First-principles data

cubic Al12V in Im-3 by GGA-PBEsol → D(E) averaged from about 0.4 eV below to about 0.4 eV above EF 0.533 states/eV per atom
Ca3Ag2Sn2P4 in P-3m1 by HSE06 hybrid DFT → D(E) averaged from about 0.4 eV below to about 0.4 eV above EF 0.084 states/eV per atom
triclinic NiPt6Rh4Ru in P-1 by r2SCAN meta-GGA → D(E) averaged from about 0.4 eV below to about 0.4 eV above EF 1.245 states/eV per atom, DOS spin polarization near EF -1.88 %, largest atomic spin magnetic moment 1.059 Bohr magnetons
CrAu3 in P63/mmc, spins parallel by rMS-RPBEl → D(E) averaged from about 0.4 eV below to about 0.4 eV above EF 0.525 states/eV per atom, DOS spin polarization near EF 29.94 %, largest atomic spin magnetic moment 3.838 Bohr magnetons
monoclinic CoNi3Ti4 in Cm, ordered, space group Cm, 25% unlike pairs by r2SCAN+rVV10 → D(E) averaged from about 0.4 eV below to about 0.4 eV above EF 0.715 states/eV per atom, total energy with respect to the Cm configuration with 50% unlike-atom pairs -6.320 meV/atom
tetragonal Ge2LuPt2 in I4/mmm by AM05 → D(E) averaged from about 0.4 eV below to about 0.4 eV above EF 0.515 states/eV per atom
monoclinic Ge2Pu in C2/c, ε = +2.25% along [001], all other strain components zero by GGA-PBEsol (remark: doubtful: the cells may differ in a second way, such as a distortion that only some of them made, so their differences needn't come from the stated change) → D(E) averaged from about 0.4 eV below to about 0.4 eV above EF 2.146 states/eV per atom, ΔE vs. the undeformed cell 2.920 meV/atom, applied uniaxial stress (σ > 0 for tension) 2.159 GPa
monoclinic In5Nb4Pt2 in P2/m by MS0 → D(E) averaged from about 0.4 eV below to about 0.4 eV above EF 0.513 states/eV per atom